First-principles data

crystal  space group  functional  remark  mixing enthalpy with respect to Pm HfZrTiNi$_4$As$_4$ and Pm HfZrTiNi$_4$P$_4$ [meV per atom]
HfZrTiNi$_4$AsP$_3$  Pm, #6  BEEF-vdW  doubtful: it includes the strain energy of another functional's geometry  -12.51
HfZrTiNi4As2P2  Pm  BEEF-vdW  doubtful: it includes the strain energy of another functional's geometry  -15.23